crystal; symmetry; method; effective mass of electrons [m₀]
In3GaSe3S; #6; r2SCAN+rVV10; 0.13